DFT results

organosilicate glass (SiCOH) with CH3/Si = 2/3 (Si<sub>27</sub>C<sub>18</sub>O<sub>45</sub>H<sub>54</sub> model), reaction Si-O + NH3 → Si-NH2 + H-O of one molecule with one Si-O bond, at one 1.63 Å bond picked as typical, with the attacked Si bonded to 3 O and 1 C, and the leaving O to 2 Si at an angle of 148° to the bond, at the transition state
functional: r2SCAN+rVV10
remark: the glass is a bond-switching model
distance between the attacked Si and the leaving O: 2.33 Å
Si···N separation of the attacked centre and the guest molecule's N: 1.87 Å
distance between the N of the molecule and the transferred H: 1.08 Å
O···H distance (leaving atom to transferred atom): 1.53 Å

amorphous SiO2, reaction Si-O + NH3 → Si-NH2 + H-O of one molecule with one Si-O bond, at one 1.63 Å bond picked for a low transition state, with the attacked Si bonded to 4 O, and the leaving O to 2 Si at an angle of 143° to the bond, with the molecule beside it, before it reacts
functional: r2SCAN+rVV10
remark: a learned potential made the glass; other bonds change too
distance between the attacked Si and the leaving O: 1.63 Å
Si···N separation of the attacked centre and the guest molecule's N: 4.97 Å
distance between the N of the molecule and the transferred H: 1.02 Å
O···H distance (leaving atom to transferred atom): 3.47 Å